DFT results

Ni2Si [Pnma], interstitial Si by RPBE + transition-state theory with r2SCAN vibrations (remark: the same calculation in r2SCAN missed its lab check on diffusion in compounds; its lowest form is Si on Ni's site plus Ni interstitial) -> log10 of the defect's own diffusion coefficient in cm²/s at 300 °C (along b) -7.6
the Al vacancy on Al-terminated L10 TiAl(001), ideal cut, lowest-energy termination by RPBE + transition-state theory with r2SCAN vibrations (remark: the same calculation in r2SCAN missed its lab check on pure metals' adatoms) -> log10 of the defect's own diffusion coefficient in cm²/s at 300 °C -6.5, log10 of the surface mass-transport diffusivity δD in cm³/s at 100 °C (stoichiometric crystal) -26.1, log10 of the surface mass-transport diffusivity δD in cm³/s at 300 °C (stoichiometric crystal) -19.8, log10 of the surface mass-transport diffusivity δD in cm³/s at 400 °C (stoichiometric crystal) -18.1
Sc adatom on (211)-oriented L12 Al3Sc with a mixed Al/Sc outermost layer, ideal bulk truncation, energetically most favorable termination by RPBE + transition-state theory with r2SCAN vibrations (remark: the same calculation in r2SCAN missed its lab check on pure metals' adatoms; uses lower magnetic states in which it wasn't relaxed) -> log10 of the defect's own diffusion coefficient in cm²/s at 300 °C (along [01-1]) -4.3, log10 of the surface mass-transport diffusivity δD in cm³/s at 100 °C (along [01-1], stoichiometric crystal) -30.3, log10 of the surface mass-transport diffusivity δD in cm³/s at 300 °C (along [01-1], stoichiometric crystal) -23.3, log10 of the surface mass-transport diffusivity δD in cm³/s at 400 °C (along [01-1], stoichiometric crystal) -21.3
tantalum disilicide [P6222, hexagonal], Si_i center by r2SCAN + transition-state theory with r2SCAN vibrations (remark: this method missed its lab check on diffusion in compounds) -> log10 of the defect's own diffusion coefficient in cm²/s at 300 °C (in the basal plane) -6.6
Al3Li [Pm-3m, cubic], Li_Al–V_Al defect complex by r2SCAN + transition-state theory with r2SCAN vibrations (remark: this method missed its lab check on diffusion in compounds) -> log10 of the defect's own diffusion coefficient in cm²/s at 300 °C -8.7
Au vacancy on the Al/Au-terminated (10-1) surface of P21/m AuAl, ideally cleaved surface, lowest-energy termination, cell angle β = 92° by PBEsol + transition-state theory with r2SCAN vibrations (remark: the same calculation in r2SCAN missed its lab check on pure metals' adatoms; a lower path may exist; this ideal face wouldn't be stable in equilibrium) -> log10 of the defect's own diffusion coefficient in cm²/s at 300 °C (across [010]) -8.9, log10 of the surface mass-transport diffusivity δD in cm³/s at 100 °C (across [010], stoichiometric crystal) -30.1, log10 of the surface mass-transport diffusivity δD in cm³/s at 300 °C (across [010], stoichiometric crystal) -22.7, log10 of the surface mass-transport diffusivity δD in cm³/s at 400 °C (across [010], stoichiometric crystal) -20.7
CoSi2 [Fm-3m], interstitial Si by PBEsol + transition-state theory with r2SCAN vibrations (remark: the same calculation in r2SCAN missed its lab check on diffusion in compounds; its lowest form is Si on Co's site plus Co interstitial; the vibrations may not be converged with the k-points) -> log10 of the defect's own diffusion coefficient in cm²/s at 300 °C -23.9
Ni5Al3 [Cmmm, orthorhombic], Va_Ni center, cell chosen so that a < b by PBEsol + transition-state theory with r2SCAN vibrations (remark: the same calculation in r2SCAN missed its lab check on diffusion in compounds) -> log10 of the defect's own diffusion coefficient in cm²/s at 300 °C (along a) -14.1